DFT results

| Compound | Space group | Theory | Calculated bandgap energy [eV] | measured |
|---|---|---|---|---|
| CsYHgSe3 | #63 | HSE06@PBE | 2.30 | band gap = 2.54 eV (orthorhombic, single crystal, (001) face, measured on (001) crystal face) |